DFT results

At the r2SCAN+rVV10 level, one Nb atom on free-standing monolayer 1T-HfSe2 with two Se vacancies, one in each face and as close as they can be (where it lands, in a periodic sheet of 46 atoms) (remark: the spin state depends on the k-mesh) shows a highest filled level relative to the vacuum (on the atom's side) of -4.72 eV and a lowest empty level relative to the vacuum (on the atom's side) of -4.57 eV. At the r2SCAN+rVV10 level, single Ga atom on free-standing ML 1H-WS2 with a pair of nearest-neighbour vacant S columns (adsorbed state, 77-atom supercell of the sheet) shows a highest filled level relative to the vacuum (on the atom's side) of -5.34 eV and a lowest empty level relative to the vacuum (on the atom's side) of -4.87 eV. At the HSE06+rVV10 on r2SCAN+rVV10 geometries level, one Bi atom on free-standing monolayer 1H-WS2 with O in place of one S of the upper face (where it lands from above, in a periodic sheet of 81 atoms) shows a highest filled level relative to the vacuum (on the atom's side) of -5.47 eV and a lowest empty level relative to the vacuum (on the atom's side) of -3.88 eV. At the HSE06+rVV10 on r2SCAN+rVV10 geometries level, Ga adatom on free-standing O-doped 1H-MoSe2 monolayer (one upper-face Se replaced by O) (adsorbed state reached from the upper face, periodic substrate layer of 81 atoms) (remark: the spin state depends on the k-mesh) shows a highest filled level relative to the vacuum (on the atom's side) of -4.24 eV and a lowest empty level relative to the vacuum (on the atom's side) of -3.82 eV. At the r2SCAN+rVV10 level, one V atom on suspended single-layer 1H-MoTe2 containing one Mo vacancy (adsorbed state, 62-atom supercell of the sheet) shows a highest filled level relative to the vacuum (on the atom's side) of -4.52 eV and a lowest empty level relative to the vacuum (on the atom's side) of -4.13 eV. At the HSE06+rVV10 on r2SCAN+rVV10 geometries level, single Pb atom on freestanding 1T-PtS2 monolayer with one S vacancy in the top S layer (adsorbed state reached from the upper face, periodic substrate layer of 47 atoms) shows a highest filled level relative to the vacuum (on the atom's side) of -6.07 eV and a lowest empty level relative to the vacuum (on the atom's side) of -4.93 eV. At the r2SCAN+rVV10 level, lone calcium atom on a free-standing one-layer 1T-PtSe2 membrane with two Se vacancies, one in each face and as near each other as possible (adsorbed state, 46-atom supercell of the sheet) shows a highest filled level relative to the vacuum (on the atom's side) of -4.98 eV and a lowest empty level relative to the vacuum (on the atom's side) of -4.37 eV. At the r2SCAN+rVV10 level, single Zr atom on freestanding 1T-PtS2 monolayer with one S vacancy in the top S layer (adsorbed state reached from the upper face, periodic substrate layer of 47 atoms) shows a highest filled level relative to the vacuum (on the atom's side) of -5.97 eV and a lowest empty level relative to the vacuum (on the atom's side) of -4.16 eV.